Simulation summary

In$_2$Cr$_3$O$_{12}$ [#230] by r2SCAN -> compression modulus 44 GPa
MgSiF$_6$ [#225] by r2SCAN -> compression modulus 95 GPa
BaCaTi$_2$O$_6$ [#26] by r2SCAN -> compression modulus 125 GPa
Y3Ni8Ge8 [I4/mmm] by r2SCAN -> compression modulus 136 GPa